First-principles data

1. CuCdSr4P2As2 (No. 8): r²SCAN enthalpy of formation -1.04 eV per atom
2. potassium dititanate (No. 12): SevenNet-0+D3(BJ) (machine-learned potential) enthalpy of formation -2.77 eV per atom
3. Ti2Hf2N (No. 65): GGA-PBEsol (remark: doubtful: it relaxed to a cell whose proportions differ from the given one's by over 8%) enthalpy of formation -0.79 eV per atom
4. Ga4AlN3As2 (No. 1): HSE enthalpy of formation -0.39 eV per atom
5. Ag4TeO4S (No. 198): r2SCAN+D3(BJ)-ATM enthalpy of formation -0.77 eV per atom
6. PtTa5 (No. 12): r2SCAN+SOC (remark: doubtful: it includes the strain energy of another functional's geometry) enthalpy of formation -0.30 eV per atom
7. ZnRh2Ta (No. 139): PET-MAD-S 1.6 (machine-learned potential) enthalpy of formation -0.67 eV per atom
8. Al4AgYGe2 (No. 166): MACE-MPA-0 (machine-learned potential) enthalpy of formation -0.27 eV per atom
9. AuMgBa2 (No. 123): SCAN+rVV10 (remark: doubtful: it includes the strain energy of another functional's geometry) enthalpy of formation -0.44 eV per atom
10. Sc6As2S (No. 12): r²SCAN enthalpy of formation -1.24 eV per atom
11. Ni5HfSc4 (No. 123): GGA-PBEsol enthalpy of formation -0.49 eV per atom
12. ZnLaSi (No. 194): GGA-PBEsol enthalpy of formation -0.66 eV per atom